First-principles data

According to DFT (r2SCAN), Ti4ZnZr (P4/mmm) has an optical reflectivity R at 450 nm of 50 %, an optical reflectivity R at 550 nm of 56 %, an optical reflectivity R at 633 nm of 60 % and an optical reflectivity R at 650 nm of 61 %.
At the r²SCAN+rVV10 level, C14H9IN2 (P-1) shows a per-atom electron population of the occupied I(5p) states of 4.9 and a mean energy of the filled iodine 5p states measured from the valence band edge of -1.61 eV.
According to DFT (r2SCAN), TaCoNiRh (Pmmm) has an E_f of -0.36 eV per atom.
According to DFT (r2SCAN), Fe3GaPt4 (Pmmm) has a resistivity × MFP, worst axis of 25.6 ×10⁻¹⁶ Ω m² and a spin polarization P of the electric current of 57 %.
According to DFT (r2SCAN), As2Er2Ni (P63/mmc) has an imaginary part of the interband dielectric function at 3 eV of 10 and an imaginary part of the interband dielectric function at 5 eV of 9.1.
At the hybrid DFT (HSE06) level, C16H8S3 (Pmn21) shows a calculated Eg (direct) of 3.20 eV and a calculated Eg (with SOC) of 2.85 eV.
At the DFT (r2SCAN) level, Rh3Sc2Sn (P-3m1) shows a perceptual lightness L* of 71, a CIELAB a* (+ red, − green) of 1, a b* of 10 and a C* (CIELAB color) of 10.
At the r²SCAN+rVV10 level, Cs3CeAc3Se8 (R-3m) shows an E_above_hull of 49 meV/atom, a cohesive energy Ec of 4.68 eV per atom, a ρ of 5.18 g/cm^3 and a formation energy with SOC of -2.028 eV per atom.
At the DFT (r2SCAN) level, PbCdZnO4 (Imma) shows an energy separation ΔE to the next valence band of 0.16 eV.
At the DFT (r2SCAN) level, AgAu3Ga4Sr2 (P-4m2) shows an elastic constant C11 of 115 GPa, an elastic constant C12 of 37.0 GPa, an elastic constant C13 of 66.6 GPa, an elastic constant C33 of 105 GPa, an elastic constant C44 of 31.4 GPa and an elastic constant C66 of 18.8 GPa.
At the DFT (r2SCAN) level, CrF2SeSn (P4/mmm) shows an imaginary part of the interband dielectric function at 0.5 eV of 8.4, an imaginary part of the interband dielectric function at 0.75 eV of 9.6, an imaginary part of the interband dielectric function at 1 eV of 9.2, an imaginary part of the interband dielectric function at 1.25 eV of 13, an imaginary part of the interband dielectric function at 1.5 eV of 18 and an imaginary part of the interband dielectric function at 2 eV of 19.
At the r²SCAN+U level, As2Co3O8 (P21/c) shows an elastic constant C46 of -1.7 GPa.
According to DFT (r2SCAN), Ba2H8O8Sn (P21/c) has a V/N of 11.0 Å³ per atom.
At the r²SCAN+rVV10 level, Te2W (C2/m) shows a reflection dip wavelength λ_dip of 690 nm and a reflectance at the dip of 34 %.
At the DFT (r2SCAN) level, Al4BaF4O16Sr11 (P422) shows a hydrostatic pressure coefficient of the energy gap of 90.9 meV/GPa, a calculated band-gap deformation potential dE_g/d ln V of -9.06 eV and a bulk modulus −V(∂P/∂V) of 99.6 GPa.
At the DFT (r2SCAN) level, NV2 (Pbcn) shows a density of states at the Fermi level of 0.61 per eV per atom.
At the r²SCAN+U level, Na2CoU2(C2O4)6·4H2O (P-1) shows a calculated Eg (direct) of 1.77 eV and a calculated Eg (with SOC) of 1.60 eV.
According to r²SCAN+rVV10, PdPmSb (F-43m) (remark: 4f levels left out) has a calculated Eg (direct) of 1.18 eV, a calculated Eg (with SOC) of 0.24 eV and a calculated SOC-corrected minimum direct gap of 1.01 eV.
According to r²SCAN+U+rVV10, Br4CuTl2 (P4/mmm) has a mean energy of the filled bromine 4p states measured from the valence band edge of -2.01 eV.
According to r²SCAN+rVV10, Bi3Se4 (R-3m) has a perceptual lightness L* of 78, a CIELAB a* (+ red, − green) of -3, a b* of -6 and a C* (CIELAB color) of 7.
According to DFT (r2SCAN), NiSc2Si (P21/m) has a perceptual lightness L* of 77, a CIELAB a* (+ red, − green) of 0.00, a b* of 3 and a C* (CIELAB color) of 3.
At the DFT (r2SCAN) level, Ir2Mg2PdZn5 (P4/mbm) shows a per-atom electron population of the occupied Ir(5d) states of 8.7, a centroid of the occupied Ir 5d PDOS (EF = 0) of -2.53 eV, a per-atom electron population of the occupied Pd(4d) states of 9.6, a centroid of the occupied Pd 4d PDOS (EF = 0) of -3.05 eV, a per-atom electron population of the occupied Zn(3d) states of 10 and a centroid of the occupied Zn 3d PDOS (EF = 0) of -7.50 eV.
At the r²SCAN+rVV10 level, P3SeTe3Y8 (R-3m) shows an imaginary part of the interband dielectric function at 3 eV of 6.0 and an imaginary part of the interband dielectric function at 5 eV of 8.5.
According to DFT (r2SCAN), LaOPZn (R-3m) has a V/N of 18.5 Å³ per atom.